Simulation summary

At the PBEsol level, a neutral Mg vacancy in LiMgBN2 in I-4m2 (45-atom cell, from the pure elements) (remark: doubtful) shows an E_f of 6.61 eV.
At the BEEF-vdW level, the neutral C vacancy (VC) (site 3 of 3) in Ti₂Hf₃C₃N₂ in No. 160 (40-atom cell, from the pure elements) (remark: doubtful: it includes the strain energy of another functional's geometry) shows an E_f of 1.56 eV.
At the PBEsol level, a neutral Se vacancy in CsRbTeSe in P3m1 (36-atom cell) shows a computed largest energy gap near the Fermi level of 0.620 eV and a computed E_LUMO − E_HOMO of 0.620 eV.
At the r2SCAN+D3(BJ)-ATM level, PdAu3Cu2Sn8 in Pm shows a density of states N(E) averaged over approximately EF ± 0.4 eV of 0.358 states/eV per atom.
At the r2SCAN+rVV10 level, a sheet of TaNi2Te3 in P21/m (1 layer) shows a cleavage energy Ecl of 0.37 J/m^2.
At the HSEsol level, Sc substituting for Nb in Nb2Zn3Ga in R-3m (1 in 8) shows a density of states N(E) averaged over approximately EF ± 0.4 eV of 0.361 states/eV per atom.
At the MS-PBEl level, Ti₄N in No. 221 shows a density of states N(E) averaged over approximately EF ± 0.4 eV of 0.986 states/eV per atom.
At the r2SCAN level, In₄GaP₂As₃(100) surface in No. 5 (4.7 Å film) shows a surface energy per unit area of 1.01 J/m^2.
According to TM, Ni₃Cu₄ in No. 160 has a density of states N(E) averaged over approximately EF ± 0.4 eV of 0.840 states/eV per atom, a DOS spin polarization near EF of -38.81 % and a maximum local spin moment of 0.524 Bohr magnetons.
According to HSE06, neutral P on the Ni site (PNi) (next to 2 Ge and 2 P) in La₂Ni₄GeP₃ in No. 99 (30-atom cell, from the pure elements) (remark: doubtful: it includes the strain energy of another functional's geometry) has an E_f of 1.85 eV.
At the PBEsol level, SrCa₂Au₃(101) surface in No. 123 (10.3 Å film) shows a density of states N(E) averaged over approximately EF ± 0.2 eV of 0.639 states/eV per atom.
At the r2SCAN level, Ti₂CrCo(110) surface in No. 123 (6.3 Å film) (remark: doubtful) shows a density of states N(E) averaged over approximately EF ± 0.2 eV of 0.902 states/eV per atom, a DOS spin polarization near EF of -20.93 % and a maximum local spin moment of 3.150 Bohr magnetons.
At the HSE06 level, YCu4 in I4/mmm shows a density of states N(E) averaged over approximately EF ± 0.4 eV of 0.360 states/eV per atom.
At the PET-OMat-S (machine-learned potential) level, Sr substituting for Y in rock-salt YN in Fm-3m (1 in 27) shows a substitution energy E_sub of 3.23 eV.
At the PBEsol level, Hg substituting for In (12-fold site) in LaFeIn5 in P4/mmm (1 in 20) (remark: not the ground state) shows a density of states N(E) averaged over approximately EF ± 0.4 eV of 0.695 states/eV per atom, a DOS spin polarization near EF of -43.24 %, a M_tot per cell of 4.881 Bohr magnetons and a maximum local spin moment of 1.594 Bohr magnetons.
At the PBEsol level, Hf₆NiSe₂(101̄0) surface in No. 189 (19.0 Å film) shows a surface energy per unit area of 1.43 J/m^2.